Calculated properties

GaPt4Ir2Th2 (space group P-1) was studied in DFT-r2SCAN, where its ΔEf equals -1.0 eV atom⁻¹.
SnNiLi (space group P6_3/mmc) was studied in DFT-r2SCAN, where its ΔEf equals -0.3 eV atom⁻¹.
LaCuAl3 (space group C2/m) was studied in DFT-r2SCAN, where its ΔEf equals -0.5 eV atom⁻¹.
Ti4RhSe8 (space group P-3m1) was studied in DFT-r2SCAN, where its ΔEf equals -1.2 eV atom⁻¹.
Within DFT-r2SCAN, Ti9O2N4 (space group P-3c1) is found to have a ΔEf of -1.8 eV atom⁻¹.
CrNbMo2O10 (space group P4/n) was studied in r2SCAN+U, where its ΔEf equals -2.2 eV atom⁻¹.
Ba4P2S (space group Pnma) was studied in r2SCAN+rVV10, where its ΔEf equals -1.6 eV atom⁻¹.
Within DFT-r2SCAN, TaLaO4 (space group Pbcm) is found to have a ΔEf of -3.5 eV atom⁻¹.
ZrSeS (space group P-3m1) was studied in DFT-r2SCAN, where its ΔEf equals -1.7 eV atom⁻¹.
ScNbFeAl3 (space group P-3m1) was studied in DFT-r2SCAN, where its ΔEf equals -0.4 eV atom⁻¹.
Zn4VS5 (space group P1) was studied in DFT-r2SCAN, where its ΔEf equals -0.9 eV atom⁻¹.
TcTa16Ba7O48 (space group Cm) was studied in DFT-r2SCAN, where its ΔEf equals -3.1 eV atom⁻¹.
Within DFT-r2SCAN, PtRhGe2 (space group P2_1/m) is found to have a ΔEf of -0.6 eV atom⁻¹.
Within DFT-r2SCAN, SrCaU2O8 (space group R-3m) is found to have a ΔEf of -3.5 eV atom⁻¹.
Within DFT-r2SCAN, Mo2BiO7 (space group P2/c) is found to have a ΔEf of -1.9 eV atom⁻¹.
Within DFT-r2SCAN, TiCa2O4 (space group Pba2) is found to have a ΔEf of -3.4 eV atom⁻¹.
Pt2K (space group P6/mmm) was studied in r2SCAN+rVV10, where its ΔEf equals 0.2 eV atom⁻¹.
Within DFT-r2SCAN, NiCo2Sb3 (space group P6_3/mcm) is found to have a ΔEf of -0.1 eV atom⁻¹.
HgZnSe2 (space group Pna21) was studied in r2SCAN+rVV10, where its ΔEf equals -0.5 eV atom⁻¹.
Os5As4S6 (space group P2_1/c) was studied in DFT-r2SCAN, where its ΔEf equals -0.4 eV atom⁻¹.
Within r2SCAN+U, Mo2FeKO8 (space group P-3m1) is found to have a ΔEf of -2.0 eV atom⁻¹.
Sn2W2Ta3 (space group I4/mmm) was studied in DFT-r2SCAN, where its ΔEf equals 0.1 eV atom⁻¹.
Within r2SCAN+rVV10, Pt2Ir3Ru2B5 (space group P3m1) is found to have a ΔEf of -0.2 eV atom⁻¹.
Within DFT-r2SCAN, Sc3CO2 (space group Immm) is found to have a ΔEf of -2.6 eV atom⁻¹.
NbReSi (space group P-62m) was studied in DFT-r2SCAN, where its ΔEf equals -0.6 eV atom⁻¹.
Within r2SCAN+rVV10, Hf2S (space group P63/mmc) is found to have a ΔEf of -1.1 eV atom⁻¹.
Within r2SCAN+rVV10, Pd6Ge2Bi (space group P-62c) is found to have a ΔEf of -0.4 eV atom⁻¹.
Within DFT-r2SCAN, SrTa6O16 (space group Amm2) is found to have a ΔEf of -3.2 eV atom⁻¹.
W2V2O11 (space group P-1) (spin polarization neglected) was studied in r2SCAN+U+rVV10, where its ΔEf equals -2.2 eV atom⁻¹.
Within DFT-r2SCAN, Nb4N5 (space group I4/m) is found to have a ΔEf of -1.2 eV atom⁻¹.
Within DFT-r2SCAN, TaY3O7 (space group C222_1) is found to have a ΔEf of -3.7 eV atom⁻¹.
Within DFT-r2SCAN, Pa2GeO6 (space group C2/c) is found to have a ΔEf of -3.2 eV atom⁻¹.